Calculated properties

According to r²SCAN0, Ba2MgF6 [I4/mmm] has a computed least direct gap of 10.25 eV and a density of 5.22 g/cm³.